Calculated properties

Task: estimate the r2SCAN+rVV10 result for YLiGe (space group P-62m).
Answer: mean atomic volume 20.3 A^3/atom